Calculated properties

According to DFT (r2SCAN), BaNi2Fe2N4 [C2/c, monoclinic] has an energy of formation of -0.3 eV/atom. According to DFT (r2SCAN), LiLa2Rh4As3 [P-4m2, tetragonal] has an energy of formation of -1.0 eV/atom. At the DFT (r2SCAN) level, CaAg2F8 [P4/mcc, tetragonal] shows an energy of formation of -2.1 eV/atom. At the DFT (r2SCAN) level, Ge3MoN4 [P-6m2, hexagonal] shows an energy of formation of -0.1 eV/atom. At the DFT (r2SCAN) level, La3Zr5Ta2 [Pm, monoclinic] shows an energy of formation of 0.0 eV/atom. According to DFT (r2SCAN), Co2HfSi [Fm-3m, cubic] has an energy of formation of -0.6 eV/atom. According to r²SCAN+rVV10, In4SbAs3 [P-43m] has an energy of formation of -0.3 eV/atom. According to r²SCAN+rVV10, Rh2RuTe6 [Pnma, orthorhombic] has an energy of formation of -0.4 eV/atom. According to r²SCAN+U, ZnMn3O4 [I-42m, tetragonal] has an energy of formation of -1.9 eV/atom. According to DFT (r2SCAN), W3CrFe6Ge2 [P3m1, trigonal] has an energy of formation of 0.0 eV/atom. According to DFT (r2SCAN), scheelite LiYF4 has an energy of formation of -4.1 eV/atom. According to DFT (r2SCAN), V5Al2C3 [R-3m] has an energy of formation of -0.6 eV/atom. According to DFT (r2SCAN), NiSc2S4 [Imma] has an energy of formation of -1.6 eV/atom. At the r²SCAN+rVV10 level, BiAl2Se5 [P1, triclinic] shows an energy of formation of -0.7 eV/atom. According to DFT (r2SCAN), Zn2BeO3 [P4_2/mnm, tetragonal] has an energy of formation of -2.0 eV/atom. According to DFT (r2SCAN), MgScN [P4/nmm] has an energy of formation of -1.4 eV/atom. According to r²SCAN+rVV10, Bi2SbTe5 [P-3m1, trigonal] has an energy of formation of -0.2 eV/atom. At the DFT (r2SCAN) level, YFe8Al4 [I4/mmm, tetragonal] shows an energy of formation of -0.2 eV/atom. According to r²SCAN+rVV10, Bi2S5 [C2] has an energy of formation of -0.2 eV/atom. According to r²SCAN+rVV10, CaBi2SiO6 [Cmc2_1, orthorhombic] has an energy of formation of -2.3 eV/atom. At the r²SCAN+U level, Mn8Al4B8PoO24S [P-42m] shows an energy of formation of -2.5 eV/atom. According to r²SCAN+rVV10, ZrAg4As3 [P21/m] has an energy of formation of -0.3 eV/atom. According to DFT (r2SCAN), Gd3Ga5O12 [Ia-3d, cubic] has an energy of formation of -2.8 eV/atom. According to DFT (r2SCAN), Li3O [Pm-3m, cubic] has an energy of formation of -1.3 eV/atom.